Computed values

formula & symmetry & case & functional & remark & formation enthalpy [eV per atom] \\
\hline
Au$_{4}$InAg & R3, no. 146 & - & PET-OMAD-S (machine-learned potential) & - & -0.10 \\
Al$_{3}$S$_{4}$ & Fd-3m, no. 227 & - & LAK & doubtful: it includes the strain energy of another functional's geometry & -1.03 \\
GaBAsSb & R3m, no. 160 & - & DFT (PBEsol) & doubtful: it includes the strain energy of another functional's geometry & 0.08 \\
LiMoSe2 & R-3m & - & r2SCAN meta-GGA & - & -0.65 \\
Cs$_{2}$CdSeSO$_{6}$ & R-3m, no. 166 & R-3m atomic arrangement with 0% mixed pairs & DFT-LDA & doubtful: it includes the strain energy of another functional's geometry & -1.57 \\
Mg$_{4}$S$_{2}$SeTe & P3m1, no. 156 & - & MACE-MPA-0 (machine-learned potential) & - & -1.21 \\
NbSe$_{2}$F & P4/mmm, no. 123 & - & SevenNet-l3i5 (machine-learned potential) & - & -1.08 \\
Co$_{3}$Pd$_{2}$Ni$_{3}$ & Pm, no. 6 & - & MACE-MPA-0 (machine-learned potential) & - & 0.08 \\
B3AsSb2 & P3m1 & - & PET-OMAD-S (machine-learned potential) & - & 0.29 \\
NbSe$_{2}$ & - & nanosheet & DFT (PBEsol) & - & -0.86 \\
KIn$_{2}$CAs & P4mm, no. 99 & - & DFT (PBE) & - & 0.43 \\
Cs$_{4}$RhCuC$_{4}$ & P-3m1, no. 164 & - & DFT (PBEsol) & - & 0.20 \\